Computed values

Crystal	Symmetry	Functional	Remark	Enthalpy of mixing ΔH_mix from the C2/m end members CaV2O6 and CaNb2O6 [meV atom⁻¹]
CaNbVO6	Cm	r2SCAN	doubtful: the cell and its end members may not have kept one structure	14.17